First-principles data

Formula & System & Functional & Remark & Result \\
\hline
OH-terminated m-HfO$_{2}$($\bar{1}$11) (terminal OH: 2.3 nm⁻², bridging OH: 2.3 nm⁻²) & C atom (bonded to H and C, and to Hf of the surface) of intact adsorbed C2H2, adsorbed at an areal density of 0.76/nm² & r2SCAN ΔSCF on r2SCAN+rVV10 geometries & its lab check passed, but had no case like this; a bond of the surface opens & C 1s binding energy (referenced to the vacuum level of the adsorbate-free surface, calibrated to one measured line) 287.66 eV \\
bare (0001)-oriented ruthenium surface & C atom (bonded to H, O and 2 C; one of 4 alike) of intact adsorbed Ti(OiPr)4, adsorbed at an areal density of 0.63/nm² & PBEsol ΔSCF on r2SCAN+rVV10 geometries & its lab check passed, but had no case like this & C 1s BE (vs. E$_{F}$, one-point calibration to experiment) 286.11 eV \\